formula & system & functional & remark & activation barrier from the separately adsorbed reactants [eV] \\
\hline
conversion of adsorbed H2O and adsorbed chlorine into adsorbed HCl and adsorbed OH on Si/Ti-terminated Ti5Si3(0001) & - & r²SCAN+rVV10//rev-vdW-DF2 & the same calculation in rev-vdW-DF2 missed its lab check; run without spin, with rev-vdW-DF2's change with spin added; the program warned about an electronic state & 1.38 \\
the reaction NH3* + Br* → NH2* + HBr* on Sc/Si-terminated ScSi(010) (axes c < a < b) & - & rev-vdW-DF2 & this method missed its lab check; a lower minimum lies just before the saddle & 2.51 \\
reaction Cu(acac)2* + H* → Cu(acac)* + Hacac* on Al/Cu-terminated η2-CuAl(001) (axes b < c < a) & Hacac: acetylacetone (enol), acac: acetylacetonate & RPBE//rev-vdW-DF2 & the path's real top is probably higher; only an estimate, as no saddle converged & 1.59 \\
Si3H8* + Cl* → SiH3SiH2SiH2* + HCl* step on Si-terminated MoSi2(112) (tetragonal phase) at 8.1 nm⁻² Cl precoverage & periodic surface cell of 1.24 square nanometres & r²SCAN+rVV10//rev-vdW-DF2 & the same calculation in rev-vdW-DF2 missed its lab check on clean surfaces' barriers; the surface itself rearranges; the layer has a lower arrangement that the search missed; the barrier may be too high, as the path starts above the reactants' lowest state; the layer rearranges into a higher form than its reference, and a lower one may exist; may include a further rebuilding of the surface & 2.05 \\